First-principles data

[r2SCAN on HSE06 geometries] diamond cubic elemental silicon, C-S pair (C_i–S_Si), charge +1, spin 1/2, about Cs symmetry, nucleus: C with 1 S at 1.74 Å and 2 Si at 1.89 Å, part of the defect and with the most spin: spin density integrated over the atom's Voronoi cell = 0.423 electrons